Calculated properties

formula & space group & case & functional & formation energy [eV/atom] & experiment \\
\hline
tetragonal Cd$_{2}$SrBaSb$_{4}$ & P4/nmm, No. 129 & 2/2 SL & DFT (PBEsol) & -0.6 & - \\
rock-salt VN & Fm-3m & - & DFT (PBEsol) & -1.2 & formation enthalpy -52 kcal/mol, or -1.13 eV/atom (298 K) \\